Calculated properties

InNbO₄ (indium niobium oxide) (C2/m, No. 12), magnesium-on-indium substitution, at the chemical potential limit most favorable to the defect
functional: r2SCAN with HSE06 band edges
defect formation energy with E_F halfway between the VBM and CBM: 0.64 eV

trigonal YOF, antisite fluorine on the oxygen sublattice, at the chemical potential limit most favorable to the defect
functional: r2SCAN with HSE06 band edges
defect formation energy with E_F halfway between the VBM and CBM: -1.61 eV

double perovskite NbInBa₂O₆, titanium-on-niobium substitution, at the chemical potential limit most favorable to the defect
functional: r2SCAN with HSE06 band edges
remark: further charges may be stable
defect formation energy with E_F halfway between the VBM and CBM: -0.65 eV

α-B₆O, nitrogen-on-oxygen substitution, at the chemical potential limit most favorable to the defect
functional: r2SCAN with HSE06 band edges
remark: further charges may be stable
defect formation energy with E_F halfway between the VBM and CBM: 0.23 eV

Sr₄Bi₂O₉ (strontium bismuth oxide) (P2₁/c, No. 14), tungsten-on-bismuth substitution, 4e site (0.33, 0.51, 0.84), in equilibrium with the decomposition products of the host
functional: r2SCAN with HSE06 band edges
defect formation energy with E_F halfway between the VBM and CBM: -0.47 eV

CaBa₂C₆O₆N₆ (R-3, No. 148), antisite oxygen on the nitrogen sublattice, atomic chemical potentials pinned by the products of host decomposition
functional: r2SCAN with HSE06 band edges
defect formation energy with E_F halfway between the VBM and CBM: 1.58 eV

YSnF₇ (yttrium tin fluoride) (P2₁/c, No. 14), antimony-on-tin substitution, at the chemical potential limit most favorable to the defect
functional: r2SCAN with HSE06 band edges
defect formation energy with E_F halfway between the VBM and CBM: -0.35 eV

La₃BO₃N₂ (Pnma, No. 62), antisite nitrogen on the oxygen sublattice, Wyckoff 4c, x = 0.4, y = 0.25, z = 0.42, in the chemical potential limit that most favors the defect
functional: r2SCAN with HSE06 band edges
defect formation energy with E_F halfway between the VBM and CBM: 0.84 eV

V₂O₉Se₂ (P2₁/c, No. 14), molybdenum-on-vanadium substitution, Wyckoff site 4e at 0.04, 0.17, 0.43, growth conditions giving the lowest defect formation energy
functional: r2SCAN+rVV10 with HSE06 band edges
remark: further charges may be stable
defect formation energy with E_F halfway between the VBM and CBM: -0.46 eV

Hf7ZrO16 (P-1), Al on Hf's site, site 2i at 0.33 0.09 0.97, in the growth that favours it most
functional: r2SCAN with HSE06 band edges
defect formation energy with E_F halfway between the VBM and CBM: 0.95 eV

Mg2NF (I41/amd), S on N's site, in the growth that favours it most
functional: r2SCAN with HSE06 band edges
remark: further charges may be stable
defect formation energy with E_F halfway between the VBM and CBM: 1.06 eV

BaAg₂O₂ (barium silver oxide) (I4₁/amd, No. 141), antisite barium on the silver sublattice, atomic chemical potentials pinned by the products of host decomposition
functional: r2SCAN with HSE06 band edges
defect formation energy with E_F halfway between the VBM and CBM: 1.69 eV

K₂TiO₃ (potassium titanium oxide) (Cmcm, No. 63), potassium self-interstitial, at the chemical potential limit most favorable to the defect
functional: r2SCAN with HSE06 band edges
remark: further charges may be stable
defect formation energy with E_F halfway between the VBM and CBM: 0.84 eV

ScAl₃N₄ (scandium aluminum nitride) (Cm, No. 8), oxygen-on-nitrogen substitution, Wyckoff site 2a, (x, y, z) = (0.56, 0, 0.25), atomic chemical potentials minimizing the defect formation energy
functional: r2SCAN with HSE06 band edges
remark: further charges may be stable
defect formation energy with E_F halfway between the VBM and CBM: -0.36 eV

Rb2TbYO4 (P-3m1), V on Y's site, in the growth that favours it most
functional: r2SCAN with HSE06 band edges
defect formation energy with E_F halfway between the VBM and CBM: 2.29 eV

TbErAg₂Se₄ (terbium erbium silver selenide) (Cmm2, No. 35), manganese-on-erbium substitution, at the chemical potential limit most favorable to the defect
functional: r2SCAN with HSE06 band edges
remark: further charges may be stable
defect formation energy with E_F halfway between the VBM and CBM: -0.01 eV

CaV₂O₆ (calcium vanadium oxide) (C2/m, No. 12), antisite vanadium on the calcium sublattice, at the chemical potential limit most favorable to the defect
functional: r2SCAN with HSE06 band edges
defect formation energy with E_F halfway between the VBM and CBM: -0.11 eV

CaZrV₂O₈ (calcium zirconium vanadium oxide) (I-4m2, No. 119), antisite vanadium on the zirconium sublattice, at the chemical potential limit most favorable to the defect
functional: r2SCAN with HSE06 band edges
defect formation energy with E_F halfway between the VBM and CBM: 2.10 eV

intermetallic SrCaSn (Pnma, No. 62), strontium self-interstitial, at the chemical potential limit most favorable to the defect
functional: r2SCAN with HSE06 band edges
remark: further charges may be stable
defect formation energy with E_F halfway between the VBM and CBM: 2.01 eV

orthorhombic CaTiO3 (Pnma), Al on Ti's site, in the growth that favours it most
functional: r2SCAN with HSE06 band edges
remark: further charges may be stable; By its imaginary polar vibration the perfect crystal would distort at 0 K, and these numbers are for the undistorted form
defect formation energy with E_F halfway between the VBM and CBM: 0.22 eV

pyrochlore Pt₂Bi₂O₇, manganese-on-platinum substitution, atomic chemical potentials pinned by the products of host decomposition
functional: r2SCAN with HSE06 band edges
remark: further charges may be stable
defect formation energy with E_F halfway between the VBM and CBM: 0.24 eV

BaLa₂O₄ (barium lanthanum oxide) (Fd-3m, No. 227), nitrogen-on-oxygen substitution, at the chemical potential limit most favorable to the defect
functional: r2SCAN with HSE06 band edges
defect formation energy with E_F halfway between the VBM and CBM: 1.56 eV

Sr₃ScP₃ (strontium scandium phosphide) (P2₁/c, No. 14), manganese-on-scandium substitution, at the chemical potential limit most favorable to the defect
functional: r2SCAN+rVV10 with HSE06 band edges
remark: further charges may be stable
defect formation energy with E_F halfway between the VBM and CBM: 0.62 eV

SrCa8As6 (R-3), interstitial Sr, in the growth that favours it most
functional: r2SCAN+rVV10 with HSE06 band edges
remark: further charges may be stable
defect formation energy with E_F halfway between the VBM and CBM: 0.73 eV

KAg₅S₃ (potassium silver sulfide) (P-62c, No. 190), manganese-on-silver substitution, 6h site at (0.31, 0.0, 0.25), under the most favorable growth conditions for the defect
functional: r2SCAN with HSE06 band edges
remark: further charges may be stable
defect formation energy with E_F halfway between the VBM and CBM: 0.64 eV

Ti₃GeO₈ (C222, No. 21), germanium self-interstitial, at the chemical potential limit most favorable to the defect
functional: r2SCAN with HSE06 band edges
remark: further charges may be stable
defect formation energy with E_F halfway between the VBM and CBM: -3.03 eV

Ag₂InAlO₄ (silver indium aluminum oxide) (P-3m1, No. 164), magnesium-on-indium substitution, atomic chemical potentials pinned by the products of host decomposition
functional: r2SCAN with HSE06 band edges
defect formation energy with E_F halfway between the VBM and CBM: -0.03 eV

In₂Ca₃Si₃O₁₂ garnet, magnesium-on-indium substitution, at the chemical potential limit most favorable to the defect
functional: r2SCAN with HSE06 band edges
remark: further charges may be stable
defect formation energy with E_F halfway between the VBM and CBM: 0.04 eV

GaVO₄ (gallium vanadium oxide) (C2/m, No. 12), silicon-on-vanadium substitution, at the chemical potential limit most favorable to the defect
functional: r2SCAN with HSE06 band edges
defect formation energy with E_F halfway between the VBM and CBM: 2.32 eV

Ca₂Al₂O₅ (calcium aluminum oxide) (Ima2, No. 46), antisite calcium on the aluminum sublattice, Wyckoff site 4a, (x, y, z) = (0, 0, 0.49), atomic chemical potentials minimizing the defect formation energy
functional: r2SCAN with HSE06 band edges
remark: further charges may be stable
defect formation energy with E_F halfway between the VBM and CBM: 0.91 eV

Sr₂Sc₂B₄O₁₁ (P-1, No. 2), magnesium-on-scandium substitution, at the chemical potential limit most favorable to the defect
functional: r2SCAN with HSE06 band edges
remark: further charges may be stable
defect formation energy with E_F halfway between the VBM and CBM: -0.28 eV

InSeO₄H (P-1, No. 2), zirconium-on-indium substitution, 2i, frac. coords. 0.31 0.69 0.49, growth conditions minimizing the defect's E_form
functional: r2SCAN with HSE06 band edges
defect formation energy with E_F halfway between the VBM and CBM: 0.80 eV